DFT results

At the SevenNet-l3i5 (machine-learned potential) level, CsKSn2Cl6 in P4/mmm shows a formation energy from the elements of -1.45 eV/atom.

At the GW (G₀W₀@PBE) level, K2BrI in P4/mmm shows a calculated VBM–CBM gap of 5.05 eV.